First-principles data

| crystal | case | method | remark | net per-cycle Mo growth at 100 °C [atoms/nm²] |
|---|---|---|---|---|
| Mo deposition on an Mo(110) substrate by thermal ALD with sequential exposures to MoF6 and then B2H6 | doses: 10 Pa for 2 s then 100 Pa for 10 s, with 5 s purges | a mean-field microkinetic model on r2SCAN+rVV10//rev-vdW-DF2 (worse than guessing on published processes) | this model missed its lab check; no growth of Mo, with solid MoB2 favoured; that may be false, as this functional puts deposition too far uphill; a gap in growth may be false, as a full layer can jam in the model | 0.00 |